First-principles data

[DFT-LDA] Na2TeF6 (P-31c): calculated band gap = 3.72 eV
[DFT-LDA] IrAsO2F6 (Cmmm): calculated band gap = 0.00 eV
[v2-sregTM] Co7Al (Fm-3m), biaxially strained by -0.8% in the (001) plane: calculated band gap = 0.00 eV
[GGA-PBEsol] Ti3Bi2Sb (Cmcm): calculated band gap = 0.00 eV
[GGA-PBEsol] Zr5Mo2 (I4/mmm), on the lattice of Nb5Mo2: calculated band gap = 0.00 eV
[SOGGA11] Co2AgNi (P4/mmm): calculated band gap = 0.00 eV
[M05-2X] Ga7AlAs2Sb6 (Pm), +0.8% biaxial strain in the (001) plane: calculated band gap = 2.53 eV
[HSE12+SOC] bismuth diselenide (P-1), at 4 gigapascals: calculated band gap = 0.34 eV
[mBJ] Cs6BiSbTe6 (R3m): calculated band gap = 1.56 eV
[HSE] MgHg4SeTe4 (Imm2): calculated band gap = 0.40 eV
[GGA-PBEsol] wolframite-type nickel(II) tungstate, at 8 gigapascals: calculated band gap = 0.15 eV [lab value: NiWO4 (wolframite, P2/c) at ambient pressure: band gap = 2.97 eV]
[HSE] NiPbH6 (R-3m), +2.4% (10-10) biaxial strain, out-of-plane dimension fixed: calculated band gap = 3.09 eV
[DD-RSH-CAM] carbon diselenide (Pbcn): calculated band gap = 3.83 eV
[HSE] TlH2N (P2_1/m), biaxially strained by +1.5% in the (001) plane (remark: doubtful: a label or description may not fit the structure that was computed): calculated band gap = 1.42 eV
[HSE] NaLaIn2I6 (R3), -1.5% uniaxial deformation along [0001]: calculated band gap = 3.45 eV
[PBEsol+DMFT] Co3Al4 (I4/mmm), biaxially strained by -0.75% in the (001) plane: calculated band gap = 0.00 eV
[HSE] MnWCr10 (P-1): calculated band gap = 0.00 eV
[v2-sregTM] CuIrAl10 (Pmmm), strained +4.5% in shear between [010] and [001]: calculated band gap = 0.00 eV
[GGA-PBEsol] Cd5BeS3Te3 (Cm), biaxially strained by -3.6% in the (001) plane: calculated band gap = 0.63 eV
[rMS-RPBEl] copper(II) telluride (P4_2/mnm): calculated band gap = 0.00 eV
[HISS] Y4BSeS2 (P2/m): calculated band gap = 0.00 eV
[HSE] CoNiAlSi2 (P2_1/m): calculated band gap = 0.00 eV
[PBEsol+DMFT] Mg3NbAu4 (P4/mmm), +2% biaxial strain in the (001) plane, other dimensions held: calculated band gap = 0.00 eV
[HSE06+D3(BJ)] C16H11ClO (P1), +2.25% uniaxial deformation along [010]: calculated band gap = 3.10 eV